According to PBEsol on rescaled r2SCAN geometries, the substitutional-interstitial W-H pair (W on the Ru site) in Ru (P63/mmc) (96-site cell, d_pair = 3.57 Å, 2 host neighbors in common, CN(H–Ru) = 6) (remark: not checked against measurements) has a binding energy (positive for attraction) of 0.018 eV.